Computed values

SrPbTeO6 in #149, +1.5% shear deformation between [0001] and [11-20]; DFT-PBEsol; energy relative to the unstrained cell 0.381 meV/atom; shear stress 0.530 GPa
YOsGe3 in I4mm; DFT-r2SCAN (remark: without LO-TO splitting); highest zone-center phonon 289 cm⁻¹
RuAg4 in #166, in the RuPt4 lattice; DFT-HSE06; density of states within about 0.2 eV of the Fermi level 0.331 states/eV per atom; spin polarisation near the Fermi level -24.11 %
CrVCoSi in #216; SevenNet-0 (machine-learned potential); formation energy -0.43 eV per atom